## fluorite NpO2, (110) facet, slab thickness = 3.8 Å
r²SCAN+SOC results
remark: doubtful: it includes the strain energy of another functional's geometry
surface energy: 1.2 J/m²

## TiCoAl2 [R3m, rhombohedral], (11-20) facet, slab thickness = 8.5 Å
EAM (force field) results
surface energy: 1.3 J/m²

## HfPd3 [R-3m, rhombohedral], (0001) facet, slab thickness = 18.3 Å
DFT (r2SCAN) results
surface energy: 1.7 J/m²

## ZrNb4Mn5 [P4/mmm, tetragonal], (101) facet, slab thickness = 9.0 Å
DFT (PBEsol) results
surface energy: 3.0 J/m²

## NbCu2 [P6/mmm, hexagonal], (11-20) facet, slab thickness = 10.6 Å
mBEEF results
remark: doubtful: it includes the strain energy of another functional's geometry
surface energy: 2.2 J/m²

## MnCuGa [P-62m, hexagonal], (10-10) facet, slab thickness = 20.1 Å
vdW-DF-cx results
remark: doubtful: it includes the strain energy of another functional's geometry
surface energy: 2.0 J/m²

## LaRhSi2 [P2_1/m, monoclinic], (100) facet, slab thickness = 8.8 Å
PET-OMat-S (machine-learned potential) results
surface energy: 1.1 J/m²

## HfTiSi4 [Pmma, orthorhombic], (100) facet, slab thickness = 9.0 Å
DFT-LDA results
remark: doubtful: it includes the strain energy of another functional's geometry
surface energy: 1.9 J/m²

## Cd3Zn2Te5 [Cm, monoclinic], (010) facet, slab thickness = 4.5 Å
DFT (PBEsol) results
surface energy: 0.2 J/m²

## Y3NiGa3Sn2 [P-62m], (10-10) surface, 18.7 Å film
DFT (PBEsol) results
surface energy: 0.9 J/m²

## Co7Ga3 [C2/m, monoclinic], (010) facet, slab thickness = 6.0 Å
DFT (PBEsol) results
surface energy: 2.0 J/m²

## U2PtC2 [I4/mmm, tetragonal], (110) facet, slab thickness = 4.9 Å
DFT-LDA results
surface energy: 1.8 J/m²

## Rh4Ni [R-3m, rhombohedral], (10-11) facet, slab thickness = 9.2 Å
DFT (PBEsol) results
surface energy: 2.8 J/m²

## WMoAl2 [P4mm], (110) surface, 6.8 Å film
HSE03+SOC results
remark: doubtful: it includes the strain energy of another functional's geometry
surface energy: 2.1 J/m²

## RhPt2 [I4_1/amd, tetragonal], (001) facet, slab thickness = 5.8 Å
PET-MAD-S 1.6 (machine-learned potential) results
surface energy: 2.4 J/m²

## Pt2CuIn4 [R-3m, rhombohedral], (11-20) facet, slab thickness = 6.4 Å
r²SCAN+SOC results
remark: doubtful: it includes the strain energy of another functional's geometry
surface energy: 1.0 J/m²